crystal  space group  system  theory  result
C6H2B2Cl2Se4  P-1  -3% biaxial strain in the (001) plane  BEEF-vdW  electron effective mass 1.19 m0
monoclinic Ti2SnS4Te2  Cm, No. 8  -  rVV10  cell volume per atom 25.0 Å³/atom